Simulation summary

Q: What does PBE give for a neutral vacancy on the P sublattice (site 1 of 3) in In$_3$P$_2$As (C222, orthorhombic) (24-atom cell, chemical potentials of the pure elements)?
A: The energy of formation is 2.24 eV.

Task: estimate the PET-OMat-S (machine-learned potential) result for the (110) surface of CoFe (Pm-3m) (7.7 Å film).
Answer: specific surface energy 2.32 J/m2

Task: estimate the PET-OMAD-S (machine-learned potential) result for Ga$_2$AlPAs$_2$ (I-4m2, tetragonal).
Answer: compression modulus 69 GPa

Q: What does LDA give for a two-dimensional crystal of Hg$_2$GeO$_4$ (Fddd, orthorhombic) (2-layer-thick film)?
A: The calculated bandgap energy is 2.33 eV.

Q: What does PBE+D3(BJ) give for Bi-site Pb in Bi$_2$Te$_3$ (R-3m, rhombohedral) (25% Pb substitution) (remark: doubtful)?
A: The lattice constant c is 30.33 Å.

Task: estimate the WC result for LiTlGe (P6$_3$mc, hexagonal).
Answer: electronic density of states near the Fermi level (within about 0.4 eV) 0.200 states/eV per atom

Task: estimate the PBEsol result for a neutral vacancy on the Ge sublattice in Ge$_3$N$_4$ (I-43d, cubic) (periodic cell with 28 atoms) (remark: doubtful).
Answer: maximum local spin moment 0.253 Bohr magnetons

Task: estimate the PBEsol result for GeSb2Se2Te2 (R-3m).
Answer: a-axis length 4.090 Å and lattice constant c 38.14 Å

Task: estimate the mBJ result for C-site P in Al$_2$CS (R3m, rhombohedral) (substitution level 1/7).
Answer: calculated largest energy gap near the Fermi level 1.700 eV and calculated HOMO-LUMO energy gap ΔE$_{HL}$ 0.000 eV

Task: estimate the PBE result for the (010) surface of BeZn2S2Se (Imm2) (5.6 Å film).
Answer: VBM depth below vacuum 5.72 eV

Q: What does MACE-MPA-0 (machine-learned potential) give for a neutral vacancy on the C sublattice in Ge$_2$Si$_5$C (Pmm2, orthorhombic) (32-atom cell, chemical potentials of the pure elements)?
A: The energy of formation is 0.36 eV.

Task: estimate the PBE+D3(BJ) result for InGa5Se4S2 (Cm).
Answer: harmonic mean of the directional hole effective masses 0.252 m₀

Q: What does LDA give for a HfNbN$_2$(11-20) slab (P-3m1, trigonal) (film 4.5 angstroms in thickness)?
A: The electronic density of states near the Fermi level (within about 0.2 eV) is 0.702 states/eV per atom.

Q: What does PBE0@PBE give for an Al$_2$PSb(11-20) slab (R3m, rhombohedral) (film 4.1 angstroms in thickness)?
A: The calculated E$_g$ (direct) is 3.302 eV.

Task: estimate the PBEsol result for the GaVC₂ (11-20) surface (P3m1) (8.4 Å thick layer).
Answer: specific surface energy 1.48 J/m2

Task: estimate the r2SCAN+rVV10 result for CdMnCl$_4$ (P2/m, monoclinic).
Answer: total magnetic moment per atom 0.83 μB per atom